First-principles data

Calculations on CaGa2Te4 (Cccm, orthorhombic) with DFT-LDA (remark: doubtful: it includes the strain energy of another functional's geometry) yield an energy of formation of -0.7 eV/atom. With DFT (PBEsol), we obtain for NaMnAsO4 (I-4, tetragonal) an energy of formation of -1.5 eV/atom. Calculations on C4MnNTe5 (C2/c, monoclinic) with rVV10 yield an energy of formation of 0.8 eV/atom. With vdW-DF3-opt2, we obtain for ScPd5Al4 (P4/mmm, tetragonal) an energy of formation of -0.9 eV/atom. With DFT (PBEsol), we obtain for RuAu4Cu3 (Pmmm, orthorhombic) an energy of formation of 0.1 eV/atom. Calculations on Al8N7As (Fmm2, orthorhombic) with r2SCAN meta-GGA yield an energy of formation of -1.4 eV/atom. With DFT (PBEsol), we obtain for LiSb3O8 (P2_1/c, monoclinic) an energy of formation of -1.5 eV/atom. With MACE-MPA-0 (machine-learned potential), we obtain for AlRu2MoN4 (P3m1, trigonal) an energy of formation of 0.0 eV/atom. Calculations on Na2LiBi3ZrS8 (C2/m, monoclinic) with DFT (PBEsol) yield an energy of formation of -0.9 eV/atom. With vdW-DF, we obtain for Zr2ScRh3 (Immm, orthorhombic) (remark: doubtful: it includes the strain energy of another functional's geometry) an energy of formation of -0.9 eV/atom. With DFT (PBEsol), we obtain for V2FeCu5 (P-4m2, tetragonal) an energy of formation of 0.1 eV/atom. With r2SCAN meta-GGA, we obtain for NbCoNiAl (P-43m) (remark: doubtful) an energy of formation of -0.5 eV/atom.